Simulation summary

AlNb4C3 (P6_3/mmc) ([1-100], [11-20] shear strain component = +2.4%) was studied in DFT-LDA, where its electronic density of states near the Fermi level (within about 0.4 eV) equals 0.291 states/eV per atom.
Within rSCAN, VHf6SiC4 (P-6m2) (at the lattice parameters of Ti6VSiC4) is found to have an electronic density of states near the Fermi level (within about 0.4 eV) of 0.379 states/eV per atom, a spin polarization around the Fermi energy of 18.11 % and a maximum site-projected spin moment of 1.257 μ_B.
RbZrFeAs2 (I-4m2) (spins alternating (101) planes) was studied in DFT-LDA, where its electronic density of states near the Fermi level (within about 0.4 eV) equals 0.692 states/eV per atom and its maximum site-projected spin moment equals 2.465 μ_B.
Within rVV10, Ge2Si5C5 (Cm) ([010], [100] shear strain component = +3.38%) is found to have an electronic density of states near the Fermi level (within about 0.4 eV) of 0.140 states/eV per atom, an energy difference ΔE with respect to the unstrained lattice of 0.160 meV per atom and a τ of 0.062 GPa.
spinel Ti2MnO4 ([110] axis strained uniaxially by +0.5%) was studied in BLYP, where its electronic density of states near the Fermi level (within about 0.4 eV) equals 0.556 states/eV per atom, its spin polarization around the Fermi energy equals -39.15 % and its maximum site-projected spin moment equals 4.052 μ_B.
NbO2 (Pbcn) (on the lattice of TiO2) was studied in DFT (PBE), where its electronic density of states near the Fermi level (within about 0.4 eV) equals 0.563 states/eV per atom.
Hf4Sn2C3Ge3 (P3m1) was studied in DFT (PBEsol), where its electronic density of states near the Fermi level (within about 0.4 eV) equals 0.448 states/eV per atom.
Within optB88-vdW, MgHg2CoO4 (Cm) (on the lattice of MgCd2CoO4) is found to have an electronic density of states near the Fermi level (within about 0.4 eV) of 0.403 states/eV per atom and a maximum site-projected spin moment of 2.332 μ_B.